Calculated properties

r²SCANh run on 24R-SiC finished: theoretical direct band gap = 3.884 eV [observed: SiC (cubic, F-43m): smallest direct gap = 6.0 eV (300 K)]
r²SCAN run on iron silver fluoride (FeAg₃F₇) (Cmmm, no. 65), +5.4% shear strain between [100] and [001] finished: net spin moment = 0.36 μ_B/atom
r²SCAN+D3(BJ)-ATM run on magnesium scandium arsenide (Mg₂ScAs₂) (P3̄m1, no. 164), -3% biaxial strain in the (10-10) plane finished: electronic DOS in a window of about ±0.2 eV centered on the Fermi energy = 0.431 states/eV per atom, E_strain = 15.34 meV atom⁻¹, avg. in-plane stress (+ = tension) = -4.009 GPa
r²SCAN run on Mg₄SSe₂Te (C222, no. 21), +1.6% uniaxial strain along [001] finished: largest S–ligand distance in the first coordination shell = 2.477 Å, ⟨ε⊥⟩ = -0.640 %